DFT results

Q: What does one-shot HSE06 on r2SCAN+rVV10 orbitals and geometries give for a substrate-free ZrO2 film 2 cation layers thick, cut parallel to the (-111) plane of the monoclinic P21/c crystal (4 × (O → 2 F) per face per cell, cell area 44 Å²) (remark: not checked against measurements; it may have no barrier to the lower form; only metastable; the k-mesh can miss a band edge)?
A: The χ (from bulk CBM, face with higher E_vac) is 5.20 eV and the depth of the bulk conduction band minimum below vacuum on the lower-vacuum-level side is 5.14 eV.

Task: estimate the r2SCAN+rVV10//rev-vdW-DF2 result for AlH3 on Ni(111) (remark: the same calculation in rev-vdW-DF2 missed its lab check on binding energies).
Answer: adsorption Gibbs free energy ΔG_ads(T, p) at T = 200 °C and p = 10 Pa, harmonic approximation -1.60 eV, adsorption Gibbs free energy ΔG_ads(T, p) at T = 300 °C and p = 10 Pa, harmonic approximation -1.36 eV and adsorption Gibbs free energy ΔG_ads(T, p) at T = 400 °C and p = 10 Pa, harmonic approximation -1.12 eV

Task: estimate the r2SCAN + T-matrix and Boltzmann transport result for Ni_{Sn} in cassiterite (stannic oxide) (neutral defect, directionally averaged) (remark: this method missed its lab check).
Answer: lattice contribution to the thermal conductivity at 300 K with 1 × 10¹⁷ defects per cm³ 47.1 W/mK, κ_ph (T = 300 K, n_def = 1 × 10¹⁸ cm⁻³) 47.0 W/mK, phonon thermal conductivity at 300 K and a defect density of 1 × 10¹⁹ cm⁻³ 46.0 W/mK, lattice contribution to the thermal conductivity at 300 K with 1 × 10²⁰ defects per cm³ 38.9 W/mK and phonon thermal conductivity at 300 K and a defect density of 1 × 10²¹ cm⁻³ 21.9 W/mK

Q: What does DFT (LDA) give for an antiparallel bilayer of SnS2 on HfS2 in AbC CbA stacking (sites labeled bottom to top, uppercase for anions and lowercase for cations, strained to the same lattice parameter) (remark: not checked against measurements)?
A: The E_tot − E_tot(AbC AcB stacking) is 67.98 meV per unit cell, the perpendicular distance between facing atomic planes of neighbouring layers is 3.477 Å and the change in electrostatic potential from the bottom vacuum to the top vacuum is 97.5 mV.

Task: estimate the HSE06 on r2SCAN+rVV10 geometries result for non-polar orthorhombic (Pbcn) Hf0.5Zr0.5O2 with Lu on 6.25% of the cation sites and Ta on 6.25% of the cation sites (stress-free, one quasi-random Hf14Zr14Lu2Ta2O64 cell) (remark: not checked against measurements).
Answer: theoretical band gap (counting any defect levels) 5.82 eV

Q: What does scalar-relativistic r2SCAN give for a two-atom system of uncharged Cl and Y in free space (lowest state found, V(r)/(Z_1Z_2e²/4πε_0r)) (remark: not checked against measurements)?
A: The V(r)/[Z₁Z₂e²/(4πε₀r)] at a separation of 0.5 Å is 0.0654, the V(r)/[Z₁Z₂e²/(4πε₀r)] at a separation of 0.6 Å is 0.0450, the V(r)/[Z₁Z₂e²/(4πε₀r)] at a separation of 0.7 Å is 0.0328, the V(r)/[Z₁Z₂e²/(4πε₀r)] at a separation of 0.8 Å is 0.0245, the V(r)/[Z₁Z₂e²/(4πε₀r)] at a separation of 0.9 Å is 0.0182 and the V(r)/[Z₁Z₂e²/(4πε₀r)] at a separation of 1 Å is 0.0132.

Task: estimate the hybrid DFT (HSE06) result for substitutional F at the O site in a-InGaZnO with In:Ga:Zn = 2:1:2 (O site originally coordinated by Zn (1.97 Å) and two In (2.04 and 2.09 Å)) (remark: a learned potential made the glass; not checked against measurements; one site in one model).
Answer: energy change on filling the oxygen vacancy from ½F2 (charge 0 before and +1 after, Fermi level at the conduction band edge, negative if favourable) -4.77 eV and energy change on filling the oxygen vacancy from ½F2 (charge +2 before and +1 after, Fermi level at the conduction band edge, negative if favourable) -5.08 eV

Task: estimate the r2SCAN+rVV10//rev-vdW-DF2 result for the reaction MoCp(CO)2(NO)* → MoCp(CO)2* + NO* on Mo(110) precovered with 11.4 H per nm² (1.75 nm² cell) (remark: the same calculation in rev-vdW-DF2 missed its lab check on clean surfaces' barriers; an adsorbed state may be short-lived; only an estimate, as no saddle converged).
Answer: forward barrier E_a,fwd, referenced to the adsorbed reactant 0.67 eV

Task: estimate the rev-vdW-DF2 result for the elementary step *HCN → *CN + *H over Sc/Si-terminated ScSi(010) (lattice parameters ordered c < a < b) (remark: not checked against measurements; the program warned about an electronic state).
Answer: ΔE_rxn (species adsorbed separately) -0.59 eV

Task: estimate the optB88-vdW//rev-vdW-DF2 result for H–acac bond cleavage in adsorbed Hacac to give acac* and H* on the (111) face of Cu (Hacac: acetylacetone (enol), acac: acetylacetonate) (remark: the same calculation in rev-vdW-DF2 missed its lab check).
Answer: forward barrier E_a,fwd, referenced to the adsorbed reactant 1.09 eV and transition-state energy referenced to the vapour-phase reactant 0.36 eV

Task: estimate the scalar-relativistic CCSD(T) result for a two-atom system of uncharged Ni and Hf in free space (classical trajectories on the repulsive branch of the lowest potential curve found, at the stated c.m. energy) (remark: not checked against measurements; less sure, as one determinant describes the pair poorly).
Answer: momentum-transfer cross section at 100 eV 3.91 Å² and momentum-transfer cross section at 300 eV 2.60 Å²

Q: What does DFT (r2SCAN) give for a Zn atom (bonded to 4 O; 3.15 Å from the defect) at interstitial H (charge +1; as a hydroxyl; nearest metals Zn at 2.3 Å, Zn at 2.4 Å, Zn at 2.5 Å, Zn at 2.7 Å and Zn at 2.7 Å) in amorphous Ga-Zn oxide (Ga:Zn = 1:5) (remark: such values missed their lab check; a learned potential made the glass; includes a lasting rearrangement of the glass)?
A: The ⁶⁷Zn quadrupole coupling constant (C_Q) is 15.5 MHz and the quadrupolar asymmetry is 0.07.